Computed values

Sr₂Ba₂PBr₅ (space group #71)
functional: optB88-vdW
remark: doubtful: it includes the strain energy of another functional's geometry
Sr₄PBr₅–Ba₄PBr₅ mixing energy (C2/m endmembers as reference): -29.23 meV per atom